Calculated properties

LC-ωPBE run on Cd₃BeS₂Te₂ (space group Pm), ε_biax = +0.75% in the (001) plane finished: computed direct band gap = 6.107 eV
HSE run on Sr6TeS4Se (space group C2/m), at 2 GPa finished: first-shell S bond distance (max.) = 3.091 Å, (V − V0)/V0 = -3.906 %
r²SCAN+rVV10 run on Mn₂V₃AlS₈ (space group R3̄m) finished: highest spin moment of any atom = 4.207 Bohr magnetons
rev-vdW-DF2 run on MgCuO₂ (space group Cmme) finished: electronic DOS in a window of about ±0.4 eV centered on the Fermi energy = 0.283 states/eV per atom
HSE run on HfZrNi₄Si₄ (space group Cmmm) finished: computed band-gap energy = 0.00 eV
GGA-PBEsol run on BaMn₂N₃ (space group Cmcm) finished: electronic DOS in a window of about ±0.4 eV centered on the Fermi energy = 0.586 states/eV per atom
rev-vdW-DF2 run on selenium monosulfide (space group P1), ε_biax = +3% in the (001) plane (remark: doubtful: it relaxed to a cell whose proportions differ from the given one's by over 8%) finished: cell volume per atom = 25.4 Å³ per atom
GGA-PBEsol run on NbV₇B₈ (space group C2) finished: electronic DOS in a window of about ±0.4 eV centered on the Fermi energy = 0.354 states/eV per atom
PET-OMat-S (machine-learned potential) run on V₂MnPd₉ (space group P4/mmm) finished: G_VRH = 74.91 GPa, Hill Young's modulus EH = 194.5 GPa, elastic stiffness c11 = 229.0 GPa, elastic stiffness c12 = 128.8 GPa, elastic stiffness c13 = 127.9 GPa, elastic stiffness c33 = 218.8 GPa
RS-DDH+SOC run on C₂HgN₂Se₂ (space group P2₁/c) finished: computed band-gap energy = 3.82 eV
r²SCAN run on Nb₂WCo₄Ag (space group Pmmm), -3% strain applied along the [100] axis finished: electronic DOS in a window of about ±0.2 eV centered on the Fermi energy = 0.861 states/eV per atom, energy difference ΔE with respect to the unstrained lattice = 5.921 meV/atom, stress along the uniaxial loading direction (positive for tension) = -4.456 GPa
GLLB-SC run on Li6PO5I (space group F-43m), +3% biaxial strain in the (001) plane finished: direction-averaged hole mass mh (harmonic mean) = 3.164 mₑ
r²SCAN run on HfZrTa2NbC5 (space group Imm2), -3% biaxial strain in the (001) plane finished: electronic DOS in a window of about ±0.2 eV centered on the Fermi energy = 0.292 states/eV per atom, energy difference ΔE with respect to the unstrained lattice = 45.17 meV/atom, mean in-plane normal stress in the tension-positive convention = -21.42 GPa
r²SCAN run on Sn₃Ge₂Si₇ (space group Cm), -1.2% strain applied along the [001] axis finished: cell volume per atom = 23.6 Å³ per atom
GGA-PBEsol run on tellurium trioxide (space group P6₃22) (remark: doubtful: two programs disagree under PBEsol) finished: median of the energy distribution of optical transitions = 5.277 eV
GGA-PBEsol run on La₂PbZrO₆ (space group R3) finished: median of the energy distribution of optical transitions = 6.728 eV